When a Ga atom (bonded to 4 O; 2.36 Å from the defect) at an O vacancy (charge +2; the missing O was bonded to 3 In and 1 Ga; nearest metals In at 2.2 Å, Ga at 2.4 Å, In at 2.4 Å, In at 2.6 Å and Ga at 3.4 Å) in glassy InGaZnO4 is calculated with r²SCAN (remark: not checked against measurements; a learned potential made the glass; without the cell's charged background, about 0.2 eV higher per unit of positive charge; with the core hole its sign may differ), the initial-state Ga 1s binding energy relative to the average for gallium in the defect-free film is 0.70 eV and the change in the atom's initial-state Ga 1s binding energy on introducing the defect is 0.38 eV.